{"compound": "InGaZnO4 (amorphous, low density, 5.53 g/cm³)", "system": "H atom (neighbours In at 1.91 Å (which has 5 O), In at 2.00 Å (4 O), In at 2.32 Å (4 O); nearest O at 2.38 and 2.46 Å) at an O vacancy holding two H (charge +2; as one H on metal and a hydroxyl; the missing O was bonded to 4 In; nearest metals In at 2.3 Å, In at 2.3 Å, In at 2.3 Å, In at 2.6 Å and Ga at 3.6 Å)", "method": "r2SCAN", "remark": "such values missed their lab check, which had only other elements; a learned potential made the glass", "quadrupole coupling C_Q of ²H [MHz]": 0.030, "field-gradient asymmetry η": 0.56}